Simulation summary

formula	space group	system	theory	remark	result
a-InZnO (In:Zn = 5:1)	-	O atom (bonded to 4 In; 3.59 Å from the defect) at an O vacancy (charge +2; the missing O was bonded to 3 In; nearest metals In at 2.1 Å, In at 2.1 Å, In at 2.7 Å, Zn at 3.0 Å and In at 3.8 Å)	HSE06 on r²SCAN geometries	such values missed their lab check; a learned potential made the glass	quadrupole coupling C_Q of ¹⁷O -1.90 MHz
wurtzite gallium nitride	-	H-Mn pair (H$_{i}$–Mn$_{Ga}$), total magnetic moment 3 μB for q = +2 and 4 μB for q = +1	HISS	the pair isn't bound at some charges; this method missed its lab check	transition level above valence band (+2/+1) 0.24 eV; transition level below conduction band (+2/+1) 3.82 eV
reaction Ta(NH3)Cp2* → Ta(NH2)Cp2* + H* on N-terminated ε-TaN(10-11)	-	-	rev-vdW-DF2	this method missed its lab check	activation barrier from the adsorbed reactant 0.79 eV
β-gallium oxide	#12	vacancy-Ca pair (v$_{O}$–Ca$_{Ga}$), with the O site 3-coordinated by Ga (⟨d⟩ = 1.91 Å) and the Ga site 6-coordinated by O (⟨d⟩ = 2.00 Å), net spin moment 1 μ_B at q = 0, 0 μ_B at q = -1, q = -1 metastable	DD-r²SCAN	one charge is never the lowest (negative U); the host also self-traps holes; such barriers missed their lab check, and real ones can be far lower	Marcus capture barrier (hole capture at charge -1) 1.33 eV